Computed values

When C₃H₃BrN₂S₃ (#11) (-0.5% biaxial strain in the (001) plane) is calculated with r2SCAN+D3(BJ), the V/N is 16.2 Å^3/atom.
When SrEuPd2As2 (Imm2) is calculated with DFT (r2SCAN), the DOS near EF (about ±0.4 eV) is 1.357 states/eV per atom, the spin polarisation of the electronic states near the Fermi level is 65.18 % and the largest on-site spin moment is 6.721 Bohr magnetons.